Formula & Space group & System & Method & Remark & Result \\
\hline
4H-SiC & P6$_{3}$mc & $\mathrm{Cl_{C}}$–$\mathrm{Ti_{Si}}$ pair, 4H polytype, charge +1, spin 1, on the quasi-cubic site of C and the quasi-cubic site of Si, about Cs symmetry, nucleus: Si with 4 C at 1.89 to 1.90 Å and 1 Si at 2.62 Å, 5.75 Å from the atom with the most spin, mean of 2 alike & PBEsol on HSE06 geometries & the ground state is unsure & ∫(ρ↑ − ρ↓) dV over the atom's Voronoi cell 0.056 electrons \\
amorphous GaZnO_x (Ga/Zn = 2/1) & - & Ga atom (bonded to 4 O; 3.97 Å from the defect) at an O vacancy (charge 0; the missing O was bonded to 2 Ga and 1 Zn; nearest metals Ga at 1.2 Å, Ga at 1.5 Å, Zn at 2.7 Å, Ga at 3.5 Å and Zn at 3.6 Å) & LAK on r2SCAN geometries & such values missed their lab check; a learned potential made the glass; includes a lasting rearrangement of the glass & C_Q (e²qQ/h) of ⁷¹Ga -17.9 MHz \\
the aqueous cleavage of the Hf-O bond of Hf(OH)3-OZr(OH)3 (a cluster model of doped or mixed HfO2) by HF & - & 3 further explicit waters, etchant at 1 mol/L, a path on which the metal first binds the new group & ωB97M-V/SMD//B3LYP-D4 & this method missed its lab check; the change with temperature is unreliable; the metal has fewer neighbors than in many solids, so may react far more easily than its film; the metal may hold too few waters; ωB97M-V's barriers on metals are below measured ones; forms with a further bridge, which can be much lower, were left out & ΔG‡ at 80 °C (maximum rise in G from the reactants or any prior minimum) 54.1 kJ mol⁻¹; decadic logarithm of the Eyring–Polanyi rate per bond in s⁻¹ at 80 °C with etchant at 1 mol dm⁻³ 4.9 \\
bare Cu(111) slab & - & O atom (bonded to C and Si) of intact adsorbed SiMe(OMe)3, surface concentration Γ = 1.14 nm⁻² & r2SCAN on r2SCAN+rVV10 geometries & - & ground-state partial charge on O from Bader analysis -1.38 e \\
the reaction SiCl4* → SiCl3* + Cl* on Ni-terminated δ-Ni2Si(100) (axes b < a < c) precovered with 2.9 PF3 per nm² & - & 1.05 nm² cell & harmonic transition-state theory on r2SCAN+rVV10//rev-vdW-DF2 & the same calculation in rev-vdW-DF2 missed its lab check on clean surfaces' barriers; the layer rearranges into a higher form than its reference, and a lower one may exist; the saddle is mainly another motion than the bond's breaking & 200 °C forward rate constant, log10(k/s⁻¹) 6.8; 300 °C forward rate constant, log10(k/s⁻¹) 7.7; 400 °C forward rate constant, log10(k/s⁻¹) 8.4; log10 k$_{b}$ (s⁻¹ per site, unit coverages) at 300 °C -4.4 \\
cubic Rh & Fm$\bar{3}$m & brittle cleavage along a (111) sheet of S solutes occupying Rh lattice sites, 1 S per 4 primitive in-plane unit cells (planar density 4.0 × 10¹⁴ cm⁻²), electrically neutral cell, fracture plane between layers initially 2.19 Å apart & r2SCAN+rVV10 on r2SCAN geometries & the same calculation in r2SCAN missed its lab check; r2SCAN probably overstates the clean faces' magnetism & change in relaxed work of separation per S atom (bulk-to-surface segregation energy, negative if embrittling) -1.75 eV; relaxed (W$_{sep}$ − W$_{sep}$,pure)/W$_{sep}$,pure -21.1 % \\
F on O's site in amorphous InGaZnO4 & - & at an O site originally bonded to Ga at 1.81 Å, Zn at 2.00 Å, In at 2.10 Å & HISS & a learned potential made the glass; not checked against measurements; one site in one model & Fermi level, counted upwards from the conduction band minimum, at which the ion takes two electrons and parts into a neutral O vacancy and a distant ion (charge +1) 0.01 eV \\
nitrided SiO2 on the polar faces of 4H-SiC & - & Si atom (bonded to 2 N at 1.78 to 1.82 Å and 2 C at 1.92 to 1.95 Å; 2.5 Å from the defect's centre; 1.3 Å into the 4H-SiC from the interface at the C face (000-1) of 4H-SiC) at an O vacancy (charge 0; 0.6 Å into the amorphous SiO2 from the interface at the C face (000-1) of 4H-SiC) in a stack & PBEsol ΔSCF on HSE06 geometries & atoms' shifts narrowly missed their lab check; one small model of the interface; a lower structure may be missing; the frozen core made Si's shifts 12% too large in test molecules & ΔBE(Si 2p) vs. the interior average of defect-free 4H-SiC 1.22 eV; ΔE$_{init}$(Si 2p) relative to the mean binding energy inside defect-free 4H-SiC 1.02 eV; Si 2p binding energy shift due to final-state effects, relative to the average inside the 4H-SiC with the defect absent 0.20 eV \\
Sc-substituted Pbca HfO$_{2}$ (antipolar orthorhombic), Sc/(all cations) = 6.25%, compensating O vacancy site fraction = 1.56% & - & 0% biaxial strain relative to the polar phase's (111) plane, lowest-energy orientation for this phase, one Hf$_{30}$Sc$_{2}$O$_{63}$ SQS cell & HSE06 on r2SCAN+rVV10 geometries & not checked against measurements & calculated VBM–CBM gap (counting any defect levels) 5.12 eV \\
bare monoclinic WO3(001) & - & etch step CH3F(g) → CH3 (on 1 O) + F (on 1 W) (CH3F breaking its C-F bond), 1.08 nm² cell & transition-state theory on HSE06-D3(BJ)//r2SCAN+rVV10 & not checked against measurements & log10 of the rate constant (s⁻¹) from the adsorbed state at 600 °C -0.9 \\
cubic ordered In$_{0.75}$Al$_{0.25}$As & P$\bar{4}$3m & $\mathrm{Pb_{Al}}$, chemically ordered alloy & hybrid DFT (HSE06) & this charge state isn't settled & minimum Pb–As interatomic distance in charge state +1 2.69 Å; Δr(Pb) from the lattice site, q = +1 0.01 Å \\
orthorhombic P & Cmce & black-P-type (axes a < c < b), uniaxial tensile stress along [100] & rev-vdW-DF2 & not checked against measurements; in r2SCAN+rVV10 an instability sets in before the peak & critical engineering strain ε$_{c}$ at peak tensile stress 23.6 % \\
amorphous In-Ga-Zn-O (In:Ga:Zn = 1:4:1) & - & O atom (bonded to 1 In, 1 Ga and 1 Zn; 3.25 Å from the defect) at an O vacancy holding one H (charge +1; as H on metal; the missing O was bonded to 1 In and 2 Ga; nearest metals Ga at 2.1 Å, In at 2.5 Å, Ga at 2.6 Å, Ga at 3.2 Å and Ga at 3.4 Å) & DFT (r2SCAN) & such values missed their lab check; a learned potential made the glass & ¹⁷O NMR quadrupolar coupling parameter C_Q 5.60 MHz; η$_{Q}$ 0.43 \\
amorphous InGaO_x (In/Ga = 2/1) & - & O atom (bonded to 3 Ga; 3.86 Å from the defect) at interstitial H (charge +1; as a hydroxyl; nearest metals In at 2.5 Å, Ga at 2.6 Å, In at 2.6 Å, Ga at 2.8 Å and In at 2.8 Å) & HSE06 on r2SCAN geometries & such values missed their lab check; a learned potential made the glass; the sign means little, as η is near 1 & ¹⁷O NMR quadrupolar coupling parameter C_Q 2.45 MHz \\
protonolysis reaction NbBr$_{5}$ + CH$_{3}$CH(CH$_{3}$)OH → Nb(CH$_{3}$CH(CH$_{3}$)O)Br$_{4}$ + HBr in the gas phase & - & - & ωB97M-V//ωB97X-D3(BJ) & this method missed its lab check on activation energies & H(TS) − H(separated reactants) at 298 K on the singlet (S = 0) surface -12.0 kJ mol⁻¹ \\
m-ZrO$_{2}$ & - & $\mathrm{Mg_{Zr}}$–$\mathrm{N_{O}}$ pair, charge 0, spin 1/2, on the O site with 3 Zr at a mean 2.09 Å, about C1 symmetry, nucleus: Zr with 7 O at 2.06 to 2.28 Å, 3.02 Å from the atom with the most spin & r2SCAN on HSE06 geometries & the isotropic part lacks core polarization; in a test radical the isotropic part was over 25% off the all-electron value & Zr-91 spin-dipolar hyperfine constant A$_{dip}$ (A∥ = A$_{iso}$ + 2A_dip) -2.62 MHz \\
α-PdCl$_{2}$(110) surface & - & reaction Pd* + 2 Cl* + 2 PEt3(g) → Pd vacancy + PdCl2(PEt3)2(g) at a top Pd atom (originally bonded to 4 Cl), 1.55 nm² surface cell & RPBE//r2SCAN+rVV10 & not checked against measurements & overall reaction energy per atom removed -1.42 eV \\
protolytic equilibrium [Sn(C$_{6}$H$_{4}$O$_{2}$)(H$_{2}$O)$_{2}$] ⇌ H⁺ + [Sn(C$_{6}$H$_{4}$O$_{2}$)(OH)]⁻ + H$_{2}$O in aqueous medium & - & ligand, in any protonation state: catecholate & ωB97M-V/C-PCM//B3LYP-D4 with no outer waters and a literature proton hydration energy & the same calculation in ωB97M-V/SMD missed its lab check & acid ionization constant (pK_a) at 25 °C 4.2 \\
bare Co(0001) & - & surface Co atom (bonded to 9 Co, and to B of the adsorbate; level with the adsorbate-free surface's top heavy atom) beside the adsorbed product of the step BH3 → BH2* + H*, coverage 1.19 per nm² & PBEsol ΔSCF on r2SCAN+rVV10 geometries & its lab check passed, but had no case like this; its calibration, in a metal, may not carry over; the product may have lower forms; about the mean of a spin-split line & Co 2p3/2 binding energy (referenced to the Fermi level, calibrated to one measured line) 778.24 eV \\
ordered Hf$_{0.5}$Zr$_{0.5}$O$_{2}$ & P2$_{1}$ & $\mathrm{Ba_{Hf}}$, chemically ordered alloy & hybrid DFT (HSE06) & this charge state isn't settled & minimum Ba–O interatomic distance in charge state +4 2.43 Å; Δr(Ba) from the lattice site, q = +4 0.59 Å; minimum Ba–O interatomic distance in charge state +1 2.45 Å; Δr(Ba) from the lattice site, q = +1 0.41 Å; minimum Ba–O interatomic distance in charge state 0 2.44 Å; Δr(Ba) from the lattice site, q = 0 0.46 Å \\
additional gallium atom in the amorphous HfO$_{2}$ matrix & - & E$_{F}$ at midgap & HSE06 on r2SCAN geometries & not checked against measurements; a learned potential made the glass & energetically favored charge state 3 e \\
two-Si-backed N dangling-bond trap near the Si$_{3}$N$_{4}$-on-Si(001) interface & - & 0.0 Å into the Si from interface 2, total charge -1, reaction: N-H + H in a bond of the channel → bare N + H2 & DFT (r2SCAN) & one path at one site in one model; the bonds that change differ from those named; not checked against measurements & E$_{a}$,fwd 1.19 eV \\
alpha-Al$_{2}$O$_{3}$ & - & $\mathrm{Ca_{Al}}$–$\mathrm{Ge_{Al}}$ pair, charge +1, spin 1/2, about C1 symmetry, nucleus: Al with 6 O at 1.84 to 1.98 Å, 1.87 Å from the atom with the most spin & hybrid DFT (HSE06) & - & ²⁷Al quadrupolar coupling constant -1.20 MHz; quadrupolar asymmetry parameter η$_{Q}$ 0.88; ∫(ρ↑ − ρ↓) dV over the atom's Voronoi cell -0.004 electrons; local s-channel spin population (PAW-sphere projection) -0.001 electrons; p-orbital spin population in the atom's PAW sphere -0.003 electrons; d-projected spin magnetization within the atom's PAW sphere -0.001 electrons \\
α-quartz GeO2 & P3121 & F on O's site next to Si on Ge's site, charge +1, C1 symmetry, local vibrational mode: the 8th highest of 9, in a phonon gap & DFT (r2SCAN) & - & proportion of the vibrational mode's kinetic energy carried by an O neighbour 1.62 Å away from the Si of the defect (greatest share of 3 such neighbours) 0.29; KE(O)/KE(mode) for O at 1.62 Å from defect Si (2nd highest ratio of 3 such atoms) 0.23; fraction of the mode's kinetic energy on an O atom 1.62 Å from the defect's Si (3rd largest fraction among 3 such atoms) 0.13; fractional contribution of the defect's silicon atom to the kinetic energy of the mode 0.13; fractional contribution of the defect's fluorine atom to the kinetic energy of the mode 0.04; squared amplitude of the normalized mass-weighted eigenvector on a nearby Ge atom (larger value of 2 such atoms) 0.04 \\